First-principles data

Calculations on an Al_Ti center in bronze-phase titanium dioxide (4i, frac. coords. 0.19 0 0.78, growth conditions minimizing the defect's E_form) with r2SCAN with HSE06 band edges (remark: further charges may be stable) yield a formation energy with the Fermi level at midgap of 0.77 eV. With r2SCAN+SOC, we obtain for monoclinic CrNb2O6 [C2/m, #12] an orbital moment per Cr atom for M ∥ [1 0 0.87] of -0.033 μ_B and an orbital moment per Nb atom for M ∥ [1 0 0.87] of -0.004 μ_B. Calculations on V2MoAu [P4/nmm] with r2SCAN+SOC yield an Au orbital magnetic moment (spin quantization axis along c) of -0.002 μ_B. With r2SCAN+rVV10, we obtain for the 197Au Mössbauer spectrum of TlAuSnS3 [P21/m] an Au Mössbauer ΔEQ of -5.13 mm/s, an electric field gradient (EFG) Vzz at gold nuclei of -48.4 ×10²¹ V/m² and a η of the EFG at Au of 0.03.